Computed values

amorphous SiO2 with a surface OH concentration of 4.1 per nm², reaction O-SiMe2(NMe2)* + H2O → O-SiMe2(OH)* + HNMe2 (co-reactant's ligand exchange; following O-H* + SiMe2(NMe2)2 → O-SiMe2(NMe2)* + HNMe2; the grafted Si is bonded to one O of the surface), lateral cell area of 1.45 nm²; HSE06-D3(BJ)//r2SCAN+rVV10 (remark: r2SCAN+rVV10 missed its lab check on barriers; a higher saddle may lie on the way; one patch of a glass that a learned potential made; the saddle covers only a later part of the step); activation barrier relative to the adsorbed state 0.78 eV; apparent activation energy (TS relative to the separated reactants) 0.21 eV; reverse barrier height with respect to the products in their adsorbed state 0.94 eV; energetic span δE, max(Ej − Ei) with state j after state i, desorption included 0.81 eV
clean Si(001)-2×1, reaction PH3(g) → PH2* + H* (dissociative adsorption; PH2 goes to the Si atom and H to the C atom) at the two atoms of one dimer (bare Si and bare C), 2.36 nm² cell; transition-state theory on rev-vdW-DF2//r2SCAN+rVV10 (remark: r2SCAN+rVV10 missed its lab check on barriers; the adsorbed state is at another site); log10 of the rate constant in s⁻¹ from the adsorbed state at 400 °C 5.9; log10 of the rate constant in s⁻¹ from the adsorbed state at 600 °C 7.5; log10 of the rate constant in s⁻¹ from the adsorbed state at 800 °C 8.5; log10 of the rate constant in s⁻¹ from the adsorbed state at 1000 °C 9.1
rutile stannic oxide (space group P4_2/mnm), N on the O site (N_O), charge +1, spin 1, about Cs symmetry, nucleus: Sn with 6 O at 2.06 to 2.08 Å, 3.6 Å from the atom with the most spin; r2SCAN on HSE06 geometries (remark: this charge is never the stable one; the isotropic part lacks core polarization); isotropic ¹¹⁹Sn hyperfine coupling constant A_iso 37.1 MHz; axial component b of the tin-119 hyperfine tensor (A∥ = A_iso + 2b) -0.79 MHz
clean CoSi2(111) surface with Si–Co–Si trilayer termination, Cl atom (bonded to Hf, and to Si of the surface; one of 2 alike) of intact adsorbed HfCl4, adsorbate coverage of 0.91 per nm²; RPBE ΔSCF on r2SCAN+rVV10 geometries (remark: not checked against measurements; at best metastable, as a reacted form is lower); Cl 2p3/2 XPS chemical shift referenced to Cl bonded to Hf in the free HfCl4 molecule after addition of the adsorbate-free surface's work function -2.16 eV
gas-phase reaction Sn(OEt)4 → SnH(OEt)3 + MeCHO; CCSD(T)//PBE0-D3(BJ) (remark: not checked against measurements); ΔrH(298 K) 91.4 kJ/mol
Ti dopant on the Zr site at the 180° (010) domain wall in orthorhombic Pca2_1 ZrO2, no sign change of the tetragonal X2⁻ mode, polar layers in register, net charge 0, defect at fractional position (0, 0, 0) of the nonpolar parent, wall area 54 Å² per defect; r2SCAN+rVV10 (remark: not checked against measurements); defect–wall interaction energy, with attraction counted as positive 0.165 eV; absolute energy difference between the two domains 0.000 eV
the aqueous cleavage of the Sn-O bond of Sn(CH3)(OH)2-OSn(OH)2CH3 (a cluster model of a tin-oxo resist) by H2PO4⁻, 3 further explicit waters, etchant at 1 mol/L, a path on which the metal first binds the new group; ωB97M-V/C-PCM//B3LYP-D4 (remark: this method missed its lab check; the change with temperature is unreliable; the metal has fewer neighbors than in many solids, so may react far more easily than its film; the metal may hold too few waters; ωB97M-V's barriers on metals are below measured ones; forms with a further bridge, which can be much lower, were left out); log10 k (Eyring, per bond, k in s⁻¹, 80 °C, 1 M etchant) 6.8; log10 k (Eyring, per bond, k in s⁻¹, 160 °C, 1 M etchant) 8.0
anatase (titania), Ir on the Ti site (Ir_Ti); r2SCAN with HSE06 band edges; zero-phonon line (ZPL) for electron capture at q = +2 1.90 eV; dFC (electron capture, initial charge state +2) 0.61 eV; average vibrational quantum for electron capture by a centre of charge +2 75 meV; HR factor S, lower limit (e⁻ capture, charge state +2) 8.1; classical barrier for electron capture by multiphonon emission at a center of charge +2 0.68 eV; PL FWHM (300 K, electron capture, initial charge +2) 0.53 eV
gas-phase dissociative ionization e⁻ + NsBu2 → CH3CH2CHNCH(CH3)CH2CH3⁺ + CH3 + 2 e⁻, parent molecule: di-sec-butylaminyl radical; r2SCAN-D4//ωB97X-D3(BJ) (remark: not checked against measurements); 0 K thermochemical threshold energy 8.86 eV
reaction Ru(CH2CHCHCH2)(CO)3(g) + 2 H2(g) → Ru(s) + 3/2 C2H4(g) + 3 CO(g) + CH4(g); CCSD(T) with measured sublimation enthalpies; ΔrH(298 K) 0.64 eV
atomic N adsorbed on amorphous Al2O3 with 7.2 OH per nm², coverage 0.90 per nm², reacted: NH (with H from the surface, on O); HSE06-D3//r2SCAN+rVV10 (remark: not checked against measurements; one small patch, and a learned potential made the glass; the surface is metastable, as it has a lower form; other products may be lower); adsorption energy of the reacted state relative to the gas-phase molecule (negative if exothermic) -2.26 eV
Mo(110) with 5.4 Cl per nm² on its terrace, etch step *MoO2 + *Cl → MoO2Cl(g) (the Mo is an adatom, and takes Cl from the terrace), 1.12 nm² cell; r2SCAN+rVV10; Bader charge of the reacting Cl atom at the transition state -0.63 e
pristine monoclinic HfO2(-111), O atom (bonded to H and C, and to Hf of the surface; donating an H bond to O) of intact adsorbed EtOH, adsorbate coverage of 0.76 per nm²; PBEsol ΔSCF on r2SCAN+rVV10 geometries (remark: not checked against measurements); core-level O 1s binding-energy shift (relative to O bonded to H and C in gaseous EtOH) -1.02 eV
Si–N bond cleavage in the silicon nitride cluster model SiF3-N(SiH3)2 by HF with HCl in aqueous solution, associative mechanism, 3 additional explicit waters, preformed etchant complex at 1 mol/L; r2SCAN-D4/SMD//B3LYP-D4 (remark: this method missed its lab check); relative Gibbs energy of the pre-reactive complex (25 °C, separated reactants as zero) 30.2 kJ/mol; Gibbs free energy change at 25 °C from the separated reactants to transition state 1 (Si-F bond-forming step) 41.0 kJ/mol; ΔG for forming the first intermediate, an adduct, from the separate reactants at 25 °C 28.8 kJ/mol; TS2 free energy referenced to the free reactants (H-transfer step, T = 25 °C) 31.4 kJ/mol; Gibbs free energy of the second intermediate (adduct) relative to the separated reactants at 25 °C 0.0 kJ/mol; Gibbs free energy of TS3 (Si–O bond formation with H transfer) relative to the separated reactants at 25 °C 9.7 kJ/mol
zinc blende Al0.83Sc0.17N with In on 4.17% of the cation sites, stress-free, one quasi-random Al38Sc8In2N48 cell; r2SCAN+rVV10; ECN of N 3.9; mean N bond length 1.926 Å
non-crystalline In–Ga–Zn oxide with [In]:[Ga]:[Zn] = 2:2:1, Ga atom (bonded to 4 O at 1.81 to 1.88 Å), defect-free, melt-quenched sample 1; DFT-r2SCAN (remark: such values missed their lab check; a learned potential made the glass; the sign means little, as η is near 1); ⁷¹Ga quadrupolar coupling constant C_Q 9.0 MHz; EFG tensor asymmetry 0.92
the gas-phase dissociation RhCp(PF3)⁺ → Rh(PF3) + Cp⁺; ωB97M-V//ωB97X-D3(BJ) (remark: not checked against measurements); energy change on dissociation at 0 K 4.31 eV
ligand dissociation step Al[MeC(NiPr)2](CH3)2* → Al(CH3)2* + MeC(NiPr)2* on the Al/Co-terminated (110) facet of CoAl, iPr-amd: N,N'-diisopropylacetamidinate; RPBE//rev-vdW-DF2 (remark: the reactant is unbound in this method, so this means little); forward activation barrier from the adsorbed reactant 0.01 eV
single Sb_Ir defect on a site 0.7 Å under the stepped (211) surface of Ir, off-site relaxation of Sb; BEEF-vdW on rescaled rev-vdW-DF2 geometries (remark: the same calculation in rev-vdW-DF2 missed its lab check on pure metals; metastable, as the impurity lies lower away from the site); substitution energy E_sub with SbH3 gas minus 3/2 H2 as the Sb reservoir and solid Ir as the Ir reservoir -2.45 eV; ΔE_seg (this site minus the equivalent site at 4.6 Å depth) -2.38 eV
amorphous In-Ga-Zn oxide (In:Ga:Zn = 2:1:1), O atom (bonded to 3 In and 1 Ga at 2.02 to 2.27 Å), defect-free, quenched sample 2; HSE06 on r2SCAN geometries (remark: such values missed their lab check; a learned potential made the glass); oxygen-17 quadrupolar coupling C_Q -3.75 MHz
aqueous cleavage of the Si-O bond of Si(OSiH3)2(SiH3)-OSiH3 (a cluster model of silicon's native oxide) by F⁻, 1 M etchant, 3 more waters treated explicitly, associative channel; B3LYP-D4/C-PCM (remark: this method missed its lab check); free energy difference at 25 °C between the two points that fix the ωB97M-V barrier (upper minus lower) 84.6 kJ/mol
h-BN-like GaN with 25% La substitution on the cation sublattice, layers constrained to be planar, cell and ions relaxed to zero stress, single Ga36La12N48 SQS cell; DFT (LDA) (remark: not checked against measurements); energy above the wurtzite phase 365.8 meV per formula unit
Al(CH3)3 + RuCl4 → Al(CH3)3Cl + RuCl3 reaction with all species adsorbed on Al-terminated RuAl(100); optB88-vdW//rev-vdW-DF2 (remark: the same calculation in rev-vdW-DF2 missed its lab check; close to its periodic image, so may depend on the cell's size; further bonds break past the saddle); ΔE‡ from the separately adsorbed reactants 0.56 eV
yttrium monosilicide (space group Cmcm), Si monovacancy (V_Si); RPBE + transition-state theory with r2SCAN vibrations (remark: the same calculation in r2SCAN missed its lab check on diffusion in compounds; a lower path may exist); log₁₀ of the defect's own diffusivity parallel to b (cm²/s, not multiplied by defect concentration) at 300 °C -34.1